ThFe$_2$SiC(132) slab (space group Cmcm, No. 63); r2SCAN+rVV10; work function 3.45 eV
NaNi$_4$As$_3$(101) slab (space group P4/mmm, No. 123), no spin; r2SCAN; work function 4.54 eV
W$_3$Si$_4$(112) slab (space group I4/mmm, No. 139); LDA; work function 4.51 eV
Mg$_2$Rh$_3$Si(132) slab (space group Cmmm, No. 65); r2SCAN; work function 4.34 eV
Cu$_4$Zn$_3$Ga$_2$(10-14) slab (space group R-3m, No. 166); r2SCAN; work function 4.47 eV
Ta8Sn (space group R-3), (01-12) surface; r2SCAN; work function 3.94 eV
Hf$_6$C$_5$(131) slab (space group C2/m, No. 12); r2SCAN; work function 3.54 eV
Mg$_3$Ag$_3$Au$_2$(112) slab (space group Pmmm, No. 47); r2SCAN; work function 4.22 eV
Zr$_3$O$_2$(0001) slab (space group R-3c, No. 167); r2SCAN; work function 4.10 eV
Zr$_6$AuIn(221) slab (space group Pm-3, No. 200); r2SCAN; work function 3.59 eV
CaZnBi$_2$(102) slab (space group P4/nmm, No. 129); r2SCAN; work function 3.73 eV
BaPtBi(0001) slab (space group P-6m2, No. 187); r2SCAN+rVV10; work function 1.88 eV
Hf2TiSi2 (space group P4/mbm), (111) surface; r2SCAN; work function 4.22 eV
Cu$_3$Ag$_4$(110) slab (space group I4/mmm, No. 139); r2SCAN; work function 4.31 eV
MnPt$_5$(151) slab (space group Cmmm, No. 65); r2SCAN; work function 5.22 eV
hcp Sc (space group P63/mmc), (11-20) surface; r2SCAN; work function 3.03 eV [experimental value: Sc (hcp, P63/mmc): work function 3.5 eV]